{"compound": "Sr₂TiBiSe₆", "space_group": "R3̄, No. 148", "method": "PBEsol", "formation enthalpy [eV per atom]": -1.1}
{"compound": "Zr₃IrCo₂", "space_group": "P3̄m1, No. 164", "method": "OFR2", "remark": "not the ground state; doubtful", "net magnetization [Bohr magnetons per atom]": 0.5}